Computed values

Formula; Symmetry; Functional; ΔH_mix relative to SbSe2 (C2/m) and SbS2 (C2/m) [meV atom⁻¹]
Sb2SeS3; No. 8; HSE06+D3; 2.958